Cu3Zn [I4/mmm] was studied in DFT (r2SCAN), where its ρλ figure of merit along the worst transport axis equals 6.94 ×10⁻¹⁶ Ω m².
Within DFT (r2SCAN), Li8GdO6 [R-3] is found to have a n(Gd 5d) per atom summed over filled states of 1.4, an occupied Gd 5d band centre relative to EF of -2.21 eV, a n(Gd 4f) per atom summed over filled states of 7.0, an occupied Gd 4f band centre relative to EF of -2.20 eV, a n(O 2p) per atom summed over filled states of 5.2 and an occupied O 2p band centre relative to EF of -1.45 eV.
Within DFT (r2SCAN), ScMg2Bi [P4/mmm] is found to have a cell volume per atom of 23 Å³/atom.
Within DFT (r2SCAN), MnRhZn6 [P-6m2] is found to have a L* value of 75, a colour parameter a* of 6, a colour coordinate b* of -1 and a chroma C* of 7.
Y2HfIr4Ge3 [P-4m2] was studied in DFT (r2SCAN), where its ε1 at 633 nm equals 7.3 and its imaginary part of the dielectric function at 633 nm equals 15.
Within DFT (r2SCAN), Y4AgIn [P4/mmm] is found to have a bulk elastic modulus of 55 GPa.
CoNiSn6 [C2/m] was studied in DFT (r2SCAN), where its ε1 at 633 nm equals -8.5 and its imaginary part of the dielectric function at 633 nm equals 26.
Within DFT (r2SCAN), KY(CN2)2 [Pbcn] is found to have a r2SCAN band gap without spin-orbit coupling of 4.31 eV.
SrAuSn [Pnma] was studied in DFT (r2SCAN), where its elastic constant C11 equals 69.3 GPa, its elastic constant C12 equals 29.4 GPa, its elastic constant C13 equals 33.0 GPa, its elastic constant C22 equals 123 GPa, its elastic constant C23 equals 50.7 GPa and its elastic constant C33 equals 106 GPa.
Within r²SCAN+rVV10, La4PtTe2S [P2/m] is found to have a ρλ figure of merit along the worst transport axis of 55.8 ×10⁻¹⁶ Ω m².
Within DFT (r2SCAN), Ba2CaSi2O6 [R-3m] is found to have a magnitude of e²qQ/h at the O site of 1.03 MHz and an O NQR frequency ν_NQR (highest line) of 0.298 MHz.
C12H10Li2O6 [C2/c] was studied in r²SCAN + spin-orbit coupling, where its energy separation of the spin-split valence bands equals 0.00 meV, its valence-band linear Rashba/Dresselhaus spin-splitting coefficient equals 0.00 eV Å, its conduction band spin-splitting energy equals 0.00 meV and its conduction-band spin-splitting coefficient α equals 0.00 eV Å.
Sc2Ni2Au [P4/mbm] was studied in DFT (r2SCAN), where its bulk elastic modulus equals 123 GPa.
BaMgInAl2 [Imm2] was studied in DFT (r2SCAN), where its cell volume per atom equals 27 Å³/atom.
Within DFT (r2SCAN), Li2Ag(CO3)2 [P-1] is found to have an EFG tensor eigenvalue Vzz for Li of 0.074 ×10²¹ V/m², an electric field gradient asymmetry η at the lithium nucleus of 0.98, a magnitude of e²qQ/h at the Li site of 0.072 MHz, a Li NQR frequency ν_NQR (highest line) of 0.041 MHz, an EFG tensor eigenvalue Vzz for Ag of -5.62 ×10²¹ V/m² and an electric field gradient asymmetry η at the silver nucleus of 0.23.
BaZrPt [P4/nmm] was studied in DFT (r2SCAN), where its DOS at EF with SOC equals 0.89 per eV per atom.